Simulation summary

Within r²SCAN, BiAuO2 (space group Immm, no. 71) is found to have an energy of formation of -0.78 eV per atom.

Ba3Ga2WO9 (space group P-3m1, no. 164) was studied in r²SCAN, where its net moment equals 0.00 μB per atom.

KLuCu3Ni3(P2O7)4 (space group P2, no. 3) was studied in r2SCAN+U, where its bulk modulus equals 113 GPa.

BaZnO2 (space group P3121, no. 152) was studied in PBEsol, where its mean surface energy of the equilibrium shape equals 0.84 J/m², its share of the equilibrium shape on its main form of face equals 33 %, its flatness of the equilibrium shape equals 1.14, its elongation of the equilibrium shape equals 1, its sphericity of the equilibrium shape equals 0.96 and its formation energy of a 5 nm particle equals -1.995 eV per atom.

Within HSE06, TiTa2O7 (space group C2/c, no. 15) is found to have a computed band gap of 3.92 eV.

Within r2SCAN+rVV10, BaAuC6 (space group Immm, no. 71) is found to have a net moment of 0.00 μB per atom.

CuAl3O6 (space group R3, no. 146) was studied in r²SCAN, where its energy of formation equals -2.60 eV per atom.

Within r²SCAN, TlBa2TaO6 (space group R-3, no. 148) is found to have a volume of 15.0 Å³ per atom.